Task: estimate the DFT (LDA) result for a neutral Rb monovacancy in RbLaS2 (rubidium lanthanum sulfide) [R-3m] (28-atom cell) (remark: doubtful).
Answer: total spin moment per cell 0.499 Bohr magnetons and largest single-site spin moment (m$_{max}$) 0.032 Bohr magnetons

Task: estimate the DFT (r2SCAN) result for a neutral In vacancy (site 2 of 4) in In2SeS [P63mc] (48-atom cell) (remark: doubtful).
Answer: total spin moment per cell 1 Bohr magnetons and largest single-site spin moment (m$_{max}$) 0.237 Bohr magnetons

Q: What does DFT (PBEsol) give for a Cr-for-Cu substitution (Cr$_{Cu}$) in chalcopyrite CuAlS$_{2}$ (1-in-10 replacement)?
A: The total spin moment per cell is 5 Bohr magnetons and the largest single-site spin moment (m$_{max}$) is 3.683 Bohr magnetons.

Task: estimate the r2SCAN+D3(BJ)-ATM result for a neutral Sb vacancy in a sheet of SbAsO3 (30-atom cell).
Answer: total spin moment per cell 1 Bohr magnetons and largest single-site spin moment (m$_{max}$) 0.234 Bohr magnetons

Task: estimate the DFT (r2SCAN) result for a neutral Pu vacancy (V$_{Pu}$) in PuO [R$\bar{3}$m] (supercell of 28 atoms).
Answer: total spin moment per cell 7.396 Bohr magnetons and largest single-site spin moment (m$_{max}$) 4.593 Bohr magnetons

Task: estimate the DFT (PBEsol) result for P substituting for O (site 1 of 4) in HfVO4 [C2/m] (1 in 24).
Answer: total spin moment per cell 5 Bohr magnetons and largest single-site spin moment (m$_{max}$) 0.728 Bohr magnetons

Task: estimate the DFT (PBEsol) result for a neutral Br vacancy (V$_{Br}$) (next to 1 In and 5 K) in K$_{3}$InBr$_{4}$ [I4/mmm] (supercell of 32 atoms).
Answer: total spin moment per cell 1 Bohr magnetons and largest single-site spin moment (m$_{max}$) 0.221 Bohr magnetons

Q: What does DFT (r2SCAN) give for an As-for-Te substitution (As$_{Te}$) (6-fold site) in BaCaMnTe$_{3}$ [Cmcm] (1-in-18 replacement) (remark: not the ground state)?
A: The total spin moment per cell is 29 Bohr magnetons and the largest single-site spin moment (m$_{max}$) is 4.439 Bohr magnetons.

Task: estimate the DFT (PBEsol) result for As substituting for P in ZnFePO5 [P-1] (1 in 4).
Answer: total spin moment per cell 0.003 Bohr magnetons and largest single-site spin moment (m$_{max}$) 3.520 Bohr magnetons

Q: What does DFT (LDA) give for a neutral P vacancy (V$_{P}$) (next to 2 Al and 2 In) in InAl$_{7}$P$_{3}$As$_{5}$ [Cm] (supercell of 48 atoms) (remark: doubtful)?
A: The total spin moment per cell is 0.229 Bohr magnetons and the largest single-site spin moment (m$_{max}$) is 0.051 Bohr magnetons.

Q: What does DFT (r2SCAN) give for a S-for-O substitution (S$_{O}$) (site 3 of 3) in Gd$_{2}$Ge$_{2}$O$_{7}$ [C2/m] (1-in-21 replacement)?
A: The total spin moment per cell is 42 Bohr magnetons and the largest single-site spin moment (m$_{max}$) is 6.925 Bohr magnetons.

Q: What does DFT (LDA) give for Ti at a substitutional site (Ti$_{Na}$) in Na [Im$\bar{3}$m] (1-in-32 replacement) (remark: doubtful)?
A: The total spin moment per cell is 3.642 Bohr magnetons.